When a surface Al atom (bonded to 3 N and F; 1.8 Å below the adsorbate-free surface's top heavy atom) beside intact adsorbed EtSH on (0001)-oriented AlN with three-quarters of a monolayer of fluorine atoms, referenced to the topmost aluminum layer (surface coverage 1.00 nm⁻²) is calculated with r2SCAN+rVV10 (remark: the slab has an unscreened polarization field; a bond of the surface opens), the shortest bond length Al-N is 1.86 Å, the longest bond length Al-N is 1.91 Å and the bond length Al-F is 1.92 Å.